Simulation summary

When hexagonal Zr₄Al₃ [P6/mmm] (orientation-averaged, single crystal, diffuse surface scattering (p = 0)) is calculated with r²SCAN with spin–orbit coupling + a Boltzmann size-effect model (remark: not checked against measurements; its bulk resistivity comes from a calculation that missed its lab check), the resistivity of a 5 nm wide square wire at 295 K is 64.2 μΩ·cm, the resistivity of a 10 nm wide square wire at 295 K is 44.1 μΩ·cm, the resistivity of a 20 nm wide square wire at 295 K is 34.1 μΩ·cm and the resistivity of a 50 nm wide square wire at 295 K is 28.3 μΩ·cm. We ran r²SCAN + a Boltzmann size-effect model on NaTl-type LiZn [Fd-3m] (monocrystalline with (110) top facet, current flow along [1-10], zero surface specularity) (remark: not checked against measurements; its bulk resistivity comes from a calculation that missed its lab check) and found that its resistivity of a 5 nm wide square wire at 295 K is 24.6 μΩ·cm, its resistivity of a 10 nm wide square wire at 295 K is 15.7 μΩ·cm and its resistivity of a 20 nm wide square wire at 295 K is 11.2 μΩ·cm. When epsilon-NiIn (orientation-averaged, single crystal, diffuse surface scattering (p = 0)) is calculated with r²SCAN + a Boltzmann size-effect model (remark: not checked against measurements; its bulk resistivity comes from a calculation that missed its lab check), the resistivity of a 5 nm wide square wire at 295 K is 73.3 μΩ·cm, the resistivity of a 10 nm wide square wire at 295 K is 45.5 μΩ·cm, the resistivity of a 20 nm wide square wire at 295 K is 31.1 μΩ·cm and the resistivity of a 50 nm wide square wire at 295 K is 22.1 μΩ·cm. When V2AlC MAX phase [P63/mmc] ((11-20) top surface, current in that plane and perpendicular to [1-100], single crystal with fully diffuse surfaces) is calculated with r²SCAN + a Boltzmann size-effect model (remark: not checked against measurements; its bulk resistivity comes from a calculation that missed its lab check), the resistivity of a 5 nm wide square wire at 295 K is 133 μΩ·cm, the resistivity of a 10 nm wide square wire at 295 K is 96.7 μΩ·cm and the resistivity of a 20 nm wide square wire at 295 K is 78.1 μΩ·cm. We ran RPBE + a Boltzmann size-effect model on hexagonal LuRh₃B₂ [P6/mmm] (orientation-averaged, single crystal, diffuse surface scattering (p = 0)) (remark: not checked against measurements; its bulk resistivity comes from a calculation that missed its lab check) and found that its resistivity of a 5 nm wide square wire at 295 K is 130 μΩ·cm, its resistivity of a 10 nm wide square wire at 295 K is 98.8 μΩ·cm, its resistivity of a 20 nm wide square wire at 295 K is 83.2 μΩ·cm and its resistivity of a 50 nm wide square wire at 295 K is 74.4 μΩ·cm. We ran r²SCAN + a Boltzmann size-effect model on orthorhombic V₂B₃ [Cmcm] (monocrystalline with (011) top facet, current flow along [100], zero surface specularity) (remark: not checked against measurements; its bulk resistivity comes from a calculation that missed its lab check) and found that its resistivity of a 5 nm wide square wire at 295 K is 35.9 μΩ·cm, its resistivity of a 10 nm wide square wire at 295 K is 24.1 μΩ·cm and its resistivity of a 20 nm wide square wire at 295 K is 18.1 μΩ·cm. We ran r²SCAN + a Boltzmann size-effect model on Heusler Cu₂TiAl (orientation-averaged, single crystal, diffuse surface scattering (p = 0)) (remark: not checked against measurements; its bulk resistivity comes from a calculation that missed its lab check) and found that its resistivity of a 5 nm wide square wire at 295 K is 38.3 μΩ·cm, its resistivity of a 10 nm wide square wire at 295 K is 26.4 μΩ·cm, its resistivity of a 20 nm wide square wire at 295 K is 20.6 μΩ·cm and its resistivity of a 50 nm wide square wire at 295 K is 17.4 μΩ·cm. When tetragonal CaCu₂Si₂ [I4/mmm] ((001)-oriented single crystal, current in the (001) plane at 90° to [100], completely diffuse boundary scattering at the surfaces) is calculated with r²SCAN + a Boltzmann size-effect model (remark: not checked against measurements; its bulk resistivity comes from a calculation that missed its lab check), the resistivity of a 5 nm wide square wire at 295 K is 39.9 μΩ·cm, the resistivity of a 10 nm wide square wire at 295 K is 24.3 μΩ·cm and the resistivity of a 20 nm wide square wire at 295 K is 16.5 μΩ·cm. We ran PBEsol + a Boltzmann size-effect model on orthorhombic LuSi [Cmcm] (orientation-averaged, single crystal, diffuse surface scattering (p = 0)) (remark: not checked against measurements; its bulk resistivity comes from a calculation that missed its lab check) and found that its resistivity of a 5 nm wide square wire at 295 K is 90.2 μΩ·cm, its resistivity of a 10 nm wide square wire at 295 K is 59.3 μΩ·cm, its resistivity of a 20 nm wide square wire at 295 K is 43.8 μΩ·cm and its resistivity of a 50 nm wide square wire at 295 K is 35.0 μΩ·cm. When D022 TaNi₃ ((111)-oriented single crystal, current in the (111) plane at 90° to [1-10], completely diffuse boundary scattering at the surfaces) is calculated with r²SCAN + a Boltzmann size-effect model (remark: not checked against measurements; its bulk resistivity comes from a calculation that missed its lab check), the resistivity of a 5 nm wide square wire at 295 K is 42.6 μΩ·cm, the resistivity of a 10 nm wide square wire at 295 K is 26.7 μΩ·cm and the resistivity of a 20 nm wide square wire at 295 K is 18.6 μΩ·cm. When B19 AuCd [Pmma] ((011) top surface, current along [100], single crystal with fully diffuse surfaces) is calculated with r²SCAN + a Boltzmann size-effect model (remark: not checked against measurements; its bulk resistivity comes from a calculation that missed its lab check), the resistivity of a 5 nm wide square wire at 295 K is 26.0 μΩ·cm, the resistivity of a 10 nm wide square wire at 295 K is 16.1 μΩ·cm and the resistivity of a 20 nm wide square wire at 295 K is 11.2 μΩ·cm. We ran PBEsol + a Boltzmann size-effect model on alpha-Ti [P63/mmc] ((11-20) top surface, current in that plane and perpendicular to [0001], single crystal with fully diffuse surfaces) (remark: not checked against measurements; the lattice has imaginary phonons at 295 K in one or more functionals) and found that its resistivity of a 5 nm wide square wire at 295 K is 74.0 μΩ·cm, its resistivity of a 10 nm wide square wire at 295 K is 60.8 μΩ·cm and its resistivity of a 20 nm wide square wire at 295 K is 54.6 μΩ·cm. When L12 Al₃Lu [Pm-3m] (orientation-averaged, single crystal, diffuse surface scattering (p = 0)) is calculated with r²SCAN + a Boltzmann size-effect model (remark: not checked against measurements; its bulk resistivity comes from a calculation that missed its lab check), the resistivity of a 5 nm wide square wire at 295 K is 32.4 μΩ·cm, the resistivity of a 10 nm wide square wire at 295 K is 19.7 μΩ·cm, the resistivity of a 20 nm wide square wire at 295 K is 13.1 μΩ·cm and the resistivity of a 50 nm wide square wire at 295 K is 9.16 μΩ·cm. We ran r²SCAN with spin–orbit coupling + a Boltzmann size-effect model on tetragonal LuPd₂Si₂ [I4/mmm] (orientation-averaged, single crystal, diffuse surface scattering (p = 0)) (remark: not checked against measurements; its bulk resistivity comes from a calculation that missed its lab check) and found that its resistivity of a 5 nm wide square wire at 295 K is 43.3 μΩ·cm, its resistivity of a 10 nm wide square wire at 295 K is 30.7 μΩ·cm, its resistivity of a 20 nm wide square wire at 295 K is 24.3 μΩ·cm and its resistivity of a 50 nm wide square wire at 295 K is 20.6 μΩ·cm. When D019 Al₃Y ((0001)-oriented single crystal, current in the (0001) plane at 90° to [11-20], completely diffuse boundary scattering at the surfaces) is calculated with r²SCAN + a Boltzmann size-effect model (remark: not checked against measurements; its bulk resistivity comes from a calculation that missed its lab check), the resistivity of a 5 nm wide square wire at 295 K is 83.2 μΩ·cm, the resistivity of a 10 nm wide square wire at 295 K is 52.0 μΩ·cm and the resistivity of a 20 nm wide square wire at 295 K is 36.6 μΩ·cm. We ran r²SCAN + a Boltzmann size-effect model on tetragonal IrO₂ [P4₂/mnm] (monocrystalline with (111) top facet, current flow along [10-1], zero surface specularity) (remark: not checked against measurements; its bulk resistivity comes from a calculation that missed its lab check) and found that its resistivity of a 5 nm wide square wire at 295 K is 36.6 μΩ·cm, its resistivity of a 10 nm wide square wire at 295 K is 22.6 μΩ·cm and its resistivity of a 20 nm wide square wire at 295 K is 15.5 μΩ·cm.